We ran PBEsol on randomly placed Nb atoms on Ti sites in TiSi2 in Fddd (6.2 per 100 lattice sites, or 19% of the Ti sites) and found that its typical Nb–Nb NN distance is 4.20 Å, its typical interatomic distance from niobium to the closest titanium atom is 3.18 Å, its typical interatomic distance from niobium to the closest silicon atom is 2.57 Å, its typical Ti–Ti NN distance is 3.19 Å, its typical interatomic distance from titanium to the closest silicon atom is 2.53 Å and its typical Si–Si NN distance is 2.51 Å.